Simulation summary

r2SCAN meta-GGA run on Na2Cu2ZrO4 [C2/m] finished: theoretical density = 4.684 g/cc, nearest-neighbor distance averaged over all atoms = 1.936 angstrom, lattice parameter along the a axis = 11.67 angstrom, cell length b = 3.303 angstrom, c-axis lattice parameter = 8.350 angstrom, lattice angle β of the conventional cell = 133.7 deg
DFT (PBEsol) run on Nb₅Ag [Cmmm], ε_[100] = -3%, uniaxial finished: calculated energy band gap = 0.0 eV
r2SCAN meta-GGA run on Fr₂NaGaF₆ [Fm3̄m] finished: volume per atom = 17 Å3/atom
HSE06 hybrid DFT run on ordered Ga₂Te₁.₅Se₁.₅ [P1] finished: theoretical density = 5.120 g/cc, nearest-neighbor distance averaged over all atoms = 2.456 angstrom, lattice parameter along the a axis = 7.041 angstrom, cell length b = 7.057 angstrom, c-axis lattice parameter = 7.064 angstrom, mean Se–neighbor distance (2 nearest neighbors) = 2.399 angstrom
r2SCAN meta-GGA run on GeSi₅C₅Sn [P3m1], +0.8% (0001) biaxial strain finished: min. optical phonon freq. at Γ (imag. as negative) = 78.36 cm^-1
r²SCAN-L run on Hf₂NbV₅S₁₂ [P1] (remark: doubtful: it includes the strain energy of another functional's geometry) finished: ΔE_mix vs. R3̄ HfNb₃S₆ and R3̄ HfV₃S₆ = 3.570 meV per atom
SOGGA11 run on Mg₄Sc₄CoNi [Cmmm] finished: density of states N(E) averaged over approximately EF ± 0.4 eV = 0.724 states/eV per atom, electron spin polarization in an energy window around EF = -2.11 %, largest local spin magnetic moment μ_spin = 0.330 Bohr magnetons, ΔE_mix vs. I4/mmm Mg₂Sc₂Co and I4/mmm Mg₂Sc₂Ni = 3.818 meV per atom
r²SCAN+rVV10 run on H₄GeNCl₃ [R3], at 0.5 GPa finished: volume per atom = 17 Å3/atom
DFT (PBEsol) run on Li₂In [I4/mmm] finished: volume per atom = 18 Å3/atom
DFT-LDA run on SiP [P3̄m1], +0.5% (0001) biaxial strain finished: total energy per atom referenced to zero strain = 0.517 meV per atom, mean in-plane stress σ∥ (positive = tensile) = 0.916 GPa
DFT-LDA run on YAgAu2 [I4/mmm] finished: calculated energy band gap = 0.0 eV
r2SCAN meta-GGA run on Mn₂Al [I4/mcm] (remark: not the ground state; doubtful) finished: enthalpy of formation = 0.5 eV atom⁻¹